compound; case; method; remark; result
amorphous SiO2 with 4.1 OH per nm²; etch step (*O)3Si(OH) + HCl(g) + H2O(g) → (*O)3SiCl + H2O(g) + H2O(g) (HCl replacing OH, with H2O as the proton's relay), at a site where one Si atom starts bonded to O at 1.59, O at 1.61, O at 1.64, O at 1.65 Å, 1.45 nm² cell; ωB97M-V//r2SCAN+rVV10; "not checked against measurements; a proton is already shared or passed in the adsorbed state; one patch of a glass that a learned potential made; one site of one small amorphous model; the surface is metastable, as it has a lower form"; E_ads of both molecules together before reaction (negative if bound) -1.01 eV
β-Si3N4(0001) with a mixed termination of 6.0 OH nm⁻² and 6.0 NH nm⁻²; etch step (*N)2(*NH)SiF + HF(g) + NH3(g) → (*N)(*NH)SiF2 + *NH + NH3(g) (HF breaking the Si-N back bond (to *N), with NH3 as the proton's relay), periodic slab with a lateral area of 1.50 nm²; HSE06-D3(BJ)//r2SCAN+rVV10 with a ωB97M-V cluster correction; "not checked against measurements; a proton is already shared or passed in the adsorbed state; the surface is metastable, as it has a lower form"; energy of co-adsorption of both molecules prior to reaction (exothermic negative) -1.26 eV